DFT results

formula; space group; system; theory; remark; result; lab value
Ge₂TiCl₇F; Cm; -; rev-vdW-DF2; -; calculated smallest valence-to-conduction band gap at the same k-point 1.550 eV; -
SrMgNiPdSi₂; Cm; -; GGA-PBEsol; -; "density of states within about 0.4 eV of the Fermi energy 0.450 states/eV per atom; ΔE relative to the P2/m configuration 13.70 meV/atom"; -
ZrNiZnSi₂; I-4m2; -; SevenNet-0 (machine-learned potential); -; atomic volume 14.7 A^3/atom; -
LiMgRh₈Zn₂Ga₄; I4/mmm; -; r²SCAN; -; calculated VBM–CBM gap 0.00 eV; -
AlTaNb2W4; C2/m; -; r²SCAN; -; "mass density 14.17 g cm⁻³; mean distance to the closest neighbouring atom 2.756 angstrom; lattice parameter a 5.549 angstrom; unit-cell edge length b 9.081 angstrom; c-axis lattice parameter 5.560 angstrom; conventional unit-cell parameter β 109.2 degrees"; -
LiLa₂FeO₆; R-3; (11-20) plane strained biaxially by -3%; r²SCAN; "not the ground state; doubtful"; directionally averaged hole effective mass (harmonic mean) 1.165 m_e; -
Sb₄MnSe₈; R-3m; (0001) plane strained biaxially by +2.4%; r²SCAN; -; "density of states within about 0.4 eV of the Fermi energy 0.417 states/eV per atom; spin polarization ratio near the Fermi energy 12.19 %; largest atomic spin magnetic moment 4.271 μ_B; energy relative to the unstrained structure 7.639 meV/atom; average in-plane stress (σxx + σyy)/2 (tensile > 0) 1.932 GPa"; -
Ca₂ZrS₂Se₂; I4/mmm; external pressure of 3 GPa; GGA-PBEsol; -; atomic volume 24.0 A^3/atom; -
CrOCl; -; sheet, +1% uniaxial strain in its plane, at right angles to a shortest lattice vector; r²SCAN; -; "largest atomic spin magnetic moment 2.916 μ_B; energy relative to the unstrained structure 1.114 meV/atom; in-plane uniaxial stress (+ tensile, − compressive) 1.871 N/m"; -
Bi₃InSe₆; R-3m; R-3m atomic arrangement with 0% mixed pairs; r2SCAN+D3(BJ); -; atomic volume 28.1 A^3/atom; -
Lu₂AlNbO₇; Cm; (001) plane strained biaxially by +1.6%, remaining dimensions unchanged; r²SCAN; doubtful; directionally averaged hole effective mass (harmonic mean) 3.442 m_e; -
CoPd₄Ni₂Au; P4mm; -; MACE-MPA-0 (machine-learned potential); -; bulk modulus B 167 GPa; -
Ca₃Ni₂In₇; Cmmm; -; GGA-PBE; -; ΔHf -0.33 eV per atom; -
As₄Te₃; R-3m; (0001) plane strained biaxially by +1.6%; GGA-PBEsol; -; "density of states within about 0.2 eV of the Fermi energy 0.121 states/eV per atom; energy relative to the unstrained structure 4.068 meV/atom; average in-plane stress (σxx + σyy)/2 (tensile > 0) 1.616 GPa"; -
Pt₂Al₃; P-3m1; -; HSE03; -; density of states within about 0.2 eV of the Fermi energy 0.157 states/eV per atom; -
Au₂SnSb; P-6m2; -; vdW-DF2; -; atomic volume 28.5 A^3/atom; -
MgCdHg4S6; Cm; +0.8% uniaxial strain along [100]; r²SCAN; -; atomic volume 25.5 A^3/atom; -
BaPdSn2; Cmcm; -; r²SCAN; -; atomic volume 28.1 A^3/atom; -
Hg2SeS; P-4m2; -; SCAN+rVV10; -; ΔHf -0.18 eV per atom; -
USiS; P4/nmm; -; HISS; -; largest atomic spin magnetic moment 1.832 μ_B; -
Ga₄SbBi₃; R3m; [1-100]–[0001] shear strain: +3.38%; r²SCAN; doubtful: the differences between the cells may be largely numerical noise or rounding; "shortest Ga nearest-neighbour distance 2.664 angstrom; distance from gallium to the furthest atom in its first coordination sphere 2.750 angstrom"; -
Y₃AsS₃; Cm; lattice parameters set to In₃AsS₃ values; evGW0@r2SCAN; -; calculated VBM–CBM gap 2.68 eV; -
Mg2CdZn2Se5; I-4m2; on the lattice of Mg2CdZn2S5; LMBJ; -; calculated VBM–CBM gap 3.46 eV; -
BiOF; R-3m; -; HSE06+BSE; -; "lowest direct exciton binding energy 0.400 eV; refractive index at λ = 589 nm from the Bethe–Salpeter equation 2.365"; BiOF (zavaritskite, P4/nmm): refractive index = 2.213 (at 589 nm)